Calculated properties

When KBr2Cl (R-3m, No. 166) is calculated with PET-OMAD-S (machine-learned potential), the energy of mixing from KBr3 and KCl3 in the R-3m structure is 59.18 meV/atom.